Calculated properties

At the hybrid DFT (HSE06) level, a neutral O vacancy in CaCoTeO6 [P312] (27-atom cell) shows a N(E) within ~0.4 eV of EF of 0.000 states/eV per atom, a net spin magnetic moment per cell of 3 μ_B and a largest local magnetic moment (spin contribution) of 1.691 μ_B.
According to r²SCAN+rVV10, Co_Hg in HgTe [F-43m] (substitution level 1/16) has a substitution energy E_sub of 0.43 eV.
At the hybrid DFT (HSE06) level, Ag_Rh in RhP₃ [Im-3] (substitution level 1/8) shows a substitution energy E_sub of 5.10 eV.
At the r²SCAN+SOC level, Sn substituting for Al in HfCu2Al [P63/mmc] (1 in 8) shows a N(E) within ~0.4 eV of EF of 0.323 states/eV per atom.
At the DFT (r2SCAN) level, As_Ti in α-Ti (substitution level 1/36) shows a unit-cell parameter a of 2.927 Å, a c lattice constant of 4.624 Å, an average distance from the impurity site to the 12 nearest atoms of 2.855 Å and a relative change in mean atomic volume of -0.882 %.
At the MVS level, Y8As4PSe3 [R-3m] shows a N(E) within ~0.4 eV of EF of 0.275 states/eV per atom.
According to hybrid DFT (HSE06), MgY6Ru5 [Immm] has a N(E) within ~0.4 eV of EF of 0.454 states/eV per atom.
At the DFT (PBEsol) level, S_O (site 3 of 3) in Na₂TeO₃ [P2₁/c] (substitution level 1/24) shows a calculated maximum gap around the Fermi energy of 2.904 eV and a calculated electronic gap between occupied and empty levels of 2.904 eV.